Simulation summary

Task: estimate the PBE result for Ti3V3Al2C4 [P3m1, trigonal].
Answer: density 4.651 g/cm³, mean distance to the nearest neighbour 2.183 Å, lattice constant a 3.009 Å, lattice constant c 18.14 Å and mean distance from the V site to its first shell of neighbours 2.065 Å

Q: What does LDA give for MnHgSSe [R3m, rhombohedral] (remark: not the ground state)?
A: The density is 6.393 g/cm³, the mean distance to the nearest neighbour is 2.395 Å, the lattice constant a is 4.079 Å, the lattice constant c is 19.82 Å and the mean distance from the Mn site to its 4 nearest neighbours is 2.427 Å.

Task: estimate the PBEsol result for GaAlNSb [P3m1, trigonal].
Answer: density 5.550 g/cm³, mean distance to the nearest neighbour 2.260 Å, lattice constant a 3.140 Å, lattice constant c 16.29 Å and mean distance from the Sb site to its 4 nearest neighbours 3.053 Å

Task: estimate the PBE result for B2 ZnAg.
Answer: density 8.905 g/cm³, mean distance to the nearest neighbour 2.758 Å, lattice constant a 3.185 Å and mean distance from the Ag site to its 8 nearest neighbours 2.758 Å
Experimentally, it has a = 3.15 Å (β, CsCl type).

Task: estimate the PBE result for ZnInAlO4 [R3m, rhombohedral].
Answer: density 5.537 g/cm³, mean distance to the nearest neighbour 1.969 Å, lattice constant a 3.295 Å, lattice constant c 25.96 Å and mean distance from the Zn site to its 4 nearest neighbours 2.004 Å

Task: estimate the PBEsol result for rock-salt NbC [Fm-3m].
Answer: density 7.922 g/cm³, mean distance to the nearest neighbour 2.224 Å, lattice constant a 4.447 Å and mean distance from the Nb site to its 6 nearest neighbours 2.224 Å
As measured, it has a density of 7.78 g/cm³ (theoretical density) and a = 4.469 Å (face-centred cubic).

Task: estimate the r2SCAN result for cubic perovskite LaTiO3 ((001) plane strained biaxially by -1.2%).
Answer: density 6.482 g/cm³, mean distance to the nearest neighbour 2.114 Å, shortest distance from La to its first shell of neighbours 2.750 Å, longest distance from La to its first shell of neighbours 2.781 Å and strain normal to the (001) plane 1.049 %

Task: estimate the r2SCAN result for Cu2CrO4 [C2/c].
Answer: density 5.654 g/cm³, mean distance to the nearest neighbour 1.920 Å, lattice constant a 8.111 Å, lattice constant b 8.680 Å, lattice constant c 5.733 Å and β of the conventional cell 135.0 °

Q: What does PBE give for ScAlSi [P-6m2]?
A: The density is 3.096 g/cm³, the mean distance to the nearest neighbour is 2.585 Å, the lattice constant a is 4.119 Å, the lattice constant c is 3.650 Å and the mean distance from the Al site to its 3 nearest neighbours is 2.378 Å.

Q: What does rev-vdW-DF2 give for FeSbS2Te2 [P-6m2, hexagonal]?
A: The density is 6.175 g/cm³, the mean distance to the nearest neighbour is 2.782 Å, the lattice constant a is 3.265 Å, the lattice constant c is 14.47 Å and the mean distance from the Sb site to its 6 nearest neighbours is 3.265 Å.

Task: estimate the PBEsol result for FeCrB7C [Pm, monoclinic].
Answer: density 4.617 g/cm³, mean distance to the nearest neighbour 1.758 Å, lattice constant a 4.634 Å, lattice constant b 2.868 Å, lattice constant c 5.291 Å and β of the conventional cell 90.26 °

Task: estimate the PBE result for cubic perovskite PbTiO3.
Answer: density 8.063 g/cm³, mean distance to the nearest neighbour 2.148 Å, lattice constant a 3.967 Å and mean distance from the Ti site to its 6 nearest neighbours 1.983 Å
In experiments on it, a = 3.97 Å (cubic). In experiments on PbTiO3 (P4mm), the density is 7.9 g/cm³ (single crystal).

Task: estimate the PBE result for L12 ZrIr3 [Pm-3m] (-0.5% biaxial strain in the (001) plane).
Answer: density 17.71 g/cm³, mean distance to the nearest neighbour 2.799 Å, shortest distance from Ir to its first shell of neighbours 2.799 Å, longest distance from Ir to its first shell of neighbours 2.813 Å and strain normal to the (001) plane 0.518 %

Task: estimate the rev-vdW-DF2 result for AgCuSn2 [P4mm].
Answer: density 8.265 g/cm³, mean distance to the nearest neighbour 2.818 Å, lattice constant a 3.208 Å, lattice constant c 7.980 Å and mean distance from the Sn site to its 13 nearest neighbours 3.255 Å

Task: estimate the PBEsol result for Ga3AlN2Sb2 [Cm, monoclinic].
Answer: density 5.751 g/cm³, mean distance to the nearest neighbour 2.122 Å, lattice constant a 12.12 Å, lattice constant b 3.644 Å, lattice constant c 6.732 Å and β of the conventional cell 99.61 °

Q: What does PBE give for NaRhO2 [Fd-3m, cubic]?
A: The density is 5.902 g/cm³, the mean distance to the nearest neighbour is 2.166 Å, the lattice constant a is 8.924 Å and the mean distance from the Na site to its 6 nearest neighbours is 2.392 Å.